When a C atom (bonded to 3 H and C, and to Ru of the surface) of intact adsorbed Mo(NtBu)2(NMe2)2 on bare Ru(0001) (coverage 0.63 per nm²) is calculated with r2SCAN on r2SCAN+rVV10 geometries (remark: partly dissociated, with a bond stretched by over 18%), the Bader charge of C (ground state) is -0.08 e, the Bader charge of C (with the core hole, counting its charge) is -1.12 e and the adsorbate's gain of Bader electrons with the core hole (which overstates the charge transfer) is 0.57.
We ran r2SCAN on r2SCAN+rVV10 geometries on a C atom (in C2H6Ga; bonded to 3 H and Ga, and to W of the surface) of the adsorbed product of the step GaMe3 → GaMe2* + Me* on adsorbate-free W (110) facet (coverage 0.88 per nm²) (remark: the product may have lower forms) and found that its Bader charge of C (ground state) is -0.54 e, its Bader charge of C (with the core hole, counting its charge) is -1.25 e and its adsorbate's gain of Bader electrons with the core hole (which overstates the charge transfer) is 0.62.
When the complex formed by antisite Si on the C sublattice and Al replacing Si in 4H-carborundum (space group P6_3mc) (4H polytype, charge +1, on the Si site with 4 C at 1.88 to 1.89 Å and the C site with 4 Si at 1.89 Å, atom: C with 3 Si at 1.86 to 1.92 Å and 1 Al at 1.92 Å, 1.9 Å from the defect) is calculated with r2SCAN, the Bader charge of C (ground state) is -2.69 e and the change in the Bader charge of C (from the perfect crystal) is 0.04 e.
When a C atom (bonded to 2 H and 2 C; one of 2 alike) of intact adsorbed BuNH2 on F/a-SiO2 at 4.1 F atoms nm⁻² (coverage 0.69 per nm²) is calculated with r2SCAN on r2SCAN+rVV10 geometries (remark: one small patch, and a learned potential made the glass; the surface is metastable, as it has a lower form), the Bader charge of C (ground state) is 0.03 e, the Bader charge of C (with the core hole, counting its charge) is -1.08 e, the adsorbate's gain of Bader electrons with the core hole (which overstates the charge transfer) is 0.06 and the range of the initial-state C 1s shifts over the like atoms (highest less lowest) is 0.33 eV.
We ran r2SCAN on r2SCAN+rVV10 geometries on a C atom (in C4H13N2OTi; bonded to 3 H and N; C-N 1.47 Å; one of 2 alike) of the adsorbed product of the step O-Ti(NMe2)3* + H2O → O-Ti(NMe2)2(OH)* + HNMe2 (earlier: Ti(NMe2)4 binds at O-H and loses NMe2 as HNMe2) on amorphous Ta2O5 bearing 4.7 OH groups per square nanometer (coverage 0.79 per nm²) (remark: one small patch, and a learned potential made the glass; the surface is metastable, as it has a lower form; the product may have lower forms) and found that its Bader charge of C (ground state) is 0.28 e, its Bader charge of C (with the core hole, counting its charge) is -0.77 e and its adsorbate's gain of Bader electrons with the core hole (which overstates the charge transfer) is 0.17.
We ran r2SCAN on r2SCAN+rVV10 geometries on a C atom (in a molecule with no bond to the surface; bonded to 3 H and N; one of 4 alike) of intact adsorbed W(NtBu)2(NMe2)2 on β-Si3N4(0001) slab terminated by 6.0 NH2 and 6.0 NH per square nanometer of surface (coverage 0.67 per nm²) and found that its Bader charge of C (ground state) is 0.35 e, its Bader charge of C (with the core hole, counting its charge) is -0.79 e, its adsorbate's gain of Bader electrons with the core hole (which overstates the charge transfer) is 0.06 and its range of the initial-state C 1s shifts over the like atoms (highest less lowest) is 0.22 eV.
We ran r2SCAN on r2SCAN+rVV10 geometries on a C atom (in CH3; bonded to 3 H, and to Zn of the surface) of the adsorbed product of the step GaMe3 → GaMe2* + Me* on bare wurtzite ZnO(10-10) (coverage 0.75 per nm²) (remark: the product may have lower forms) and found that its Bader charge of C (ground state) is -0.23 e, its Bader charge of C (with the core hole, counting its charge) is -1.15 e and its adsorbate's gain of Bader electrons with the core hole (which overstates the charge transfer) is 0.40.
We ran r2SCAN on r2SCAN+rVV10 geometries on a C atom (in C2H5; bonded to 2 H and C, and to Al of the surface; one of 2 alike) of the adsorbed product of the step ZnEt* → Zn* + Et* (earlier: ZnEt2 dissociates at its bond to Et) on adsorbate-free Al (111) facet (coverage 0.91 per nm²) (remark: the product may have lower forms) and found that its Bader charge of C (ground state) is -0.61 e, its Bader charge of C (with the core hole, counting its charge) is -1.30 e, its adsorbate's gain of Bader electrons with the core hole (which overstates the charge transfer) is 0.40 and its range of the initial-state C 1s shifts over the like atoms (highest less lowest) is 0.19 eV.
We ran r2SCAN on r2SCAN+rVV10 geometries on a C atom (bonded to O and Co, and to N of the surface) of intact adsorbed CoCp(CO)2 on clean AlN(10-10) (coverage 1.08 per nm²) and found that its Bader charge of C (ground state) is 1.14 e.
When a C atom (in C16H41N4Ta; bonded to 2 H, N and C; one of 6 alike) of reacted Ta(NtBu)(NEt2)3 (turned into C16H41N4Ta (with H2 from the slab, on O)) on amorphous Al2O3 with 7.2 OH per nm² (coverage 0.45 per nm²) is calculated with r2SCAN on r2SCAN+rVV10 geometries (remark: one small patch, and a learned potential made the glass; the surface is metastable, as it has a lower form; other products may be lower), the Bader charge of C (ground state) is 0.32 e, the Bader charge of C (with the core hole, counting its charge) is -0.76 e, the adsorbate's gain of Bader electrons with the core hole (which overstates the charge transfer) is 0.08 and the range of the initial-state C 1s shifts over the like atoms (highest less lowest) is 0.54 eV.
When a C atom (bonded to H and 2 C; C-C 1.40 to 1.46 Å) of intact adsorbed Pt(MeCp)Me3 on clean (100) facet of the cubic polymorph of TaN (distorted structure) (coverage 0.65 per nm²) is calculated with r2SCAN on r2SCAN+rVV10 geometries (remark: the thin slab distorts; the surface is metastable, as it has a lower form; partly dissociated, with a bond stretched by over 18%), the Bader charge of C (ground state) is -0.07 e, the Bader charge of C (with the core hole, counting its charge) is -1.24 e and the adsorbate's gain of Bader electrons with the core hole (which overstates the charge transfer) is 0.65.
When a C atom (bonded to 3 H and C; one of 3 alike) of intact adsorbed NEt3 on hydroxylated (-111) surface of monoclinic ZrO2 with 4.5 bridging OH groups per nm² (coverage 0.75 per nm²) is calculated with r2SCAN on r2SCAN+rVV10 geometries, the Bader charge of C (ground state) is -0.01 e, the Bader charge of C (with the core hole, counting its charge) is -1.09 e, the adsorbate's gain of Bader electrons with the core hole (which overstates the charge transfer) is 0.09 and the range of the initial-state C 1s shifts over the like atoms (highest less lowest) is 0.34 eV.
We ran r2SCAN on r2SCAN+rVV10 geometries on a C atom (in C9H17HfN2; bonded to H, 2 C and Hf; one of 5 alike) of reacted HfCp(NMe2)3 (split into C9H17HfN2 (on Ge) and C2H6N (on Si)) on buckled-dimer Si0.5Ge0.5(100)p(2×2) surface without adsorbates (coverage 0.82 per nm²) (remark: one random arrangement of the alloy; other products may be lower) and found that its Bader charge of C (ground state) is -0.20 e, its Bader charge of C (with the core hole, counting its charge) is -1.31 e, its adsorbate's gain of Bader electrons with the core hole (which overstates the charge transfer) is 0.20 and its range of the initial-state C 1s shifts over the like atoms (highest less lowest) is 0.12 eV.
We ran r2SCAN on r2SCAN+rVV10 geometries on a C atom (bonded to O and Co, and to 3 Mo of the surface; one of 4 alike) of intact adsorbed dicobalt hexacarbonyl tert-butylacetylene on adsorbate-free Mo (110) facet (coverage 0.65 per nm²) (remark: partly dissociated, with a bond stretched by over 18%) and found that its Bader charge of C (ground state) is 0.10 e, its Bader charge of C (with the core hole, counting its charge) is -0.53 e, its adsorbate's gain of Bader electrons with the core hole (which overstates the charge transfer) is 1.07 and its range of the initial-state C 1s shifts over the like atoms (highest less lowest) is 0.26 eV.
We ran r2SCAN on r2SCAN+rVV10 geometries on a C atom (bonded to 2 H, O and C; one of 4 alike) of intact adsorbed Si(OEt)4 on bare GaAs(110) (coverage 0.74 per nm²) and found that its Bader charge of C (ground state) is 0.42 e and its range of the initial-state C 1s shifts over the like atoms (highest less lowest) is 0.31 eV.
When a C atom (bonded to 3 H and N; one of 2 alike) of intact adsorbed HNMe2 on clean monoclinic HfO2(-111) surface (coverage 0.76 per nm²) is calculated with r2SCAN on r2SCAN+rVV10 geometries, the Bader charge of C (ground state) is 0.33 e, the Bader charge of C (with the core hole, counting its charge) is -0.79 e, the adsorbate's gain of Bader electrons with the core hole (which overstates the charge transfer) is 0.11 and the range of the initial-state C 1s shifts over the like atoms (highest less lowest) is 0.20 eV.
When the complex formed by La replacing Zr and C replacing O in ordered Hf0.5Zr0.5O2 (space group Pc) (polar orthorhombic phase, Hf and Zr in alternate (001) planes, charge +1, on the O site with 2 Hf at 2.13 to 2.25 Å and 2 Zr at 2.13 to 2.26 Å, atom: C with 2 O at 1.50 to 1.52 Å, 2 Hf at 2.15 to 2.38 Å, 1 Zr at 2.47 Å and 1 La at 2.76 Å, part of the defect) is calculated with r2SCAN, the Bader charge of C (ground state) is -0.14 e.
When a C atom (in C2H5N; bonded to 3 H and N) of reacted SiMe2(NMe2)2 (split into C4H12NSi (on Ta), C2H5N (on Ta) and H (on Ta)) on bare Ta(110) (coverage 0.81 per nm²) is calculated with r2SCAN on r2SCAN+rVV10 geometries (remark: other products may be lower), the Bader charge of C (ground state) is 0.33 e, the Bader charge of C (with the core hole, counting its charge) is -0.81 e and the adsorbate's gain of Bader electrons with the core hole (which overstates the charge transfer) is 0.56.
We ran r2SCAN on r2SCAN+rVV10 geometries on a C atom (bonded to 3 H and C; one of 2 alike) of intact adsorbed SiH3(NEt2) on clean (010)-oriented NiSi surface (Pnma convention, b shorter than a and c) (coverage 0.89 per nm²) (remark: the thin slab distorts; the surface is metastable, as it has a lower form) and found that its Bader charge of C (ground state) is -0.02 e, its Bader charge of C (with the core hole, counting its charge) is -1.11 e, its adsorbate's gain of Bader electrons with the core hole (which overstates the charge transfer) is 0.42 and its range of the initial-state C 1s shifts over the like atoms (highest less lowest) is 0.18 eV.
We ran r2SCAN on r2SCAN+rVV10 geometries on a C atom (in CH3; bonded to 3 H, and to Si of the surface) of reacted InMe3 (split into C2H7InO (with OH from the slab, with no bond to the surface) and CH3 (on Si)) on Si(111) with OH chemisorbed on all top-layer Si atoms, one per atom (coverage 0.87 per nm²) (remark: an idealized termination; other products may be lower) and found that its Bader charge of C (ground state) is -0.75 e, its Bader charge of C (with the core hole, counting its charge) is -1.41 e and its adsorbate's gain of Bader electrons with the core hole (which overstates the charge transfer) is 0.27.
We ran r2SCAN on r2SCAN+rVV10 geometries on a C atom (bonded to 2 H and 2 C; one of 2 alike) of intact adsorbed (di-sec-butylamino)silane on adsorbate-free Cu (111) facet (coverage 1.14 per nm²) and found that its Bader charge of C (ground state) is 0.02 e, its Bader charge of C (with the core hole, counting its charge) is -1.07 e and its adsorbate's gain of Bader electrons with the core hole (which overstates the charge transfer) is 0.47.
We ran r2SCAN on r2SCAN+rVV10 geometries on a C atom (in C5H5; bonded to H and 2 C, and to Ir of the surface; one of 5 alike) of reacted MgCp2 (split into C5H5Mg (on Ir) and C5H5 (on Ir)) on adsorbate-free Ir (111) facet (coverage 0.98 per nm²) (remark: other products may be lower) and found that its Bader charge of C (ground state) is -0.11 e, its Bader charge of C (with the core hole, counting its charge) is -1.15 e, its adsorbate's gain of Bader electrons with the core hole (which overstates the charge transfer) is 0.86 and its range of the initial-state C 1s shifts over the like atoms (highest less lowest) is 0.43 eV.
We ran r2SCAN on r2SCAN+rVV10 geometries on a C atom (bonded to 2 H and 2 F) of intact adsorbed CH2F2 on clean TiN(100) (coverage 0.86 per nm²) and found that its Bader charge of C (ground state) is 1.13 e.
When a C atom (bonded to H, 2 C and Ru; one of 4 alike) of intact adsorbed tricarbonyl(1,3-cyclohexadiene)ruthenium on adsorbate-free Co (0001) facet (coverage 1.19 per nm²) is calculated with r2SCAN on r2SCAN+rVV10 geometries, the Bader charge of C (ground state) is -0.11 e, the Bader charge of C (with the core hole, counting its charge) is -1.16 e, the adsorbate's gain of Bader electrons with the core hole (which overstates the charge transfer) is 0.84 and the range of the initial-state C 1s shifts over the like atoms (highest less lowest) is 0.29 eV.